PBE0-D3(BJ) gives the gas-phase reaction InCl2(NMe2) → InHCl2 + MeN=CH2 (remark: not checked against measurements) a H_TS − H_reactants at 298 K, single step of 159.9 kJ mol⁻¹ and a S_TS − S_reactants at 298 K and 1 bar, single step of -3 J/(mol K).
ωB97M-V//ωB97X-D3(BJ) gives the gas-phase reaction Hf(CH3O)(MeCp)2(CH3) + Si(NH2)4 → Hf(NHSi(NH2)3)(MeCp)2(CH3) + CH3OH (second reactant: a molecular model of an amino group; surface modeled: silicon nitride) (remark: not checked against measurements) an enthalpic barrier at 298 K from infinitely separated reactants along the singlet reaction path of 56.7 kJ mol⁻¹.
ωB97M-V//ωB97X-D3(BJ) predicts that TiF4 + CH3 → TiF3 + CH3F (abstraction, gas phase) (remark: this method missed its lab check on activation energies) has an enthalpy barrier at 298 K with respect to the free reactants on the doublet potential energy surface of 116.3 kJ mol⁻¹.
rev-vdW-DF2//PBE0-D3(BJ) gives the gas-phase reaction Al(C2H5)2(EtCp) → AlH(C2H5)(EtCp) + C2H4 (remark: the same calculation in ωB97M-V missed its lab check on main-group barriers) a transition-state enthalpy relative to reactants at 298 K, one step of 134.3 kJ mol⁻¹.
r²SCAN-D4//PBE0-D3(BJ) gives the gas-phase reaction Sn(NMe2)4 → SnH(NMe2)3 + MeN=CH2 (remark: not checked against measurements) a H_TS − H_reactants at 298 K, single step of 204.6 kJ mol⁻¹.
PBE0-D3(BJ)//ωB97M-V predicts that the gas-phase reaction SiH3OC(CF3)(CHC(CF3)(O)) → SiHOC(CF3)(CHC(CF3)(O)) + H2 (remark: the same calculation in ωB97M-V missed its lab check on main-group barriers) has a transition-state enthalpy relative to reactants at 298 K, one step of 243.2 kJ mol⁻¹.
ωB97M-V//PBE0-D3(BJ) predicts that the gas-phase reaction SiCl3(OMe) → SiHCl3 + HCHO (remark: not checked against measurements) has a H_TS − H_reactants at 298 K, single step of 338.6 kJ mol⁻¹, a single-step barrier height in Gibbs free energy at 298 K and 1 bar of 342 kJ mol⁻¹, a single-step barrier height in Gibbs free energy at 500 K and 1 bar of 344 kJ mol⁻¹ and a single-step barrier height in Gibbs free energy at 700 K and 1 bar of 346 kJ mol⁻¹.
r²SCAN-D4//ωB97X-D3(BJ) predicts that the gas-phase reaction Si(CH3)3(OCH3) + SiH(OSiH3)3 → Si(CH3)3(Si(OSiH3)3) + CH3OH (second reactant: a molecular model of a hydride; surface modeled: silica) (remark: not checked against measurements) has an enthalpic barrier at 298 K from infinitely separated reactants along the singlet reaction path of 261.4 kJ mol⁻¹.